Simulation summary

[DFT (PBEsol)] Sc4AlInN6 (Cm): heat of formation = -1.52 eV/atom
[r2SCAN meta-GGA] WReSe4 (Cm), freestanding sheet, 1 layer (remark: doubtful: it includes the strain energy of another functional's geometry): heat of formation = -0.36 eV/atom
[revPBE] Sc2GaN3 (Cmc21): heat of formation = -1.31 eV/atom
[MS2] Pt2CuAl6 (P-3m1) (remark: doubtful: it includes the strain energy of another functional's geometry): heat of formation = -0.61 eV/atom
[PET-OMAD-S (machine-learned potential)] ZrWC2 (P-6m2): heat of formation = -0.21 eV/atom
[DFT (PBEsol)] Ta2NbWMo2 (Cmm2): heat of formation = -0.08 eV/atom
[PBE+D3(BJ)] Li3AlGa2S6 (C2), freestanding sheet, 1 layer: heat of formation = -0.94 eV/atom
[PET-OMat-S (machine-learned potential)] TiNbSi2 (Immm): heat of formation = -0.45 eV/atom
[DFT (PBE)] In2Si2O7 (C2/m) (remark: doubtful: it includes the strain energy of another functional's geometry): heat of formation = -2.18 eV/atom
[DFT (PBE)] TiNb5CrWC4 (Pm) (remark: doubtful: it includes the strain energy of another functional's geometry): heat of formation = -0.46 eV/atom
[r2SCAN meta-GGA] Ge6As5P, freestanding sheet (remark: doubtful: it includes the strain energy of another functional's geometry): heat of formation = -0.03 eV/atom
[DFT (PBE)] Ni3Fe (Pmmn): heat of formation = -0.07 eV/atom